{"compound": "intermediate of the gas-phase silylation Pt(CH3)2(cod) + SiHCl3 → Pt(SiCl3)(CH3)(cod) + CH4", "system": "singlet, whose only reacting bonds are the old Pt-C and the new Pt-Si; cod: 1,5-cyclooctadiene", "method": "PW6B95-D3(BJ)//ωB97X-D3(BJ)", "remark": "not checked against measurements", "H(298 K) − ΣH(free reactants, 298 K) [kJ mol⁻¹]": -15.3}
{"compound": "clean anatase TiO2(101) surface", "system": "ordered monolayer of the carboxylic acid C12H22O2 (R-COOH → RCOO* + H*, R = undec-10-enyl, H* on a surface anion), 2-molecule cell, 3.45 molecules/nm²", "method": "r2SCAN+rVV10 on rev-vdW-DF2 geometries", "remark": "this kind of calculation missed its lab check; such changes were mostly too negative", "vacuum level shift ΔE_vac on coating, excluding band bending [eV]": -0.96}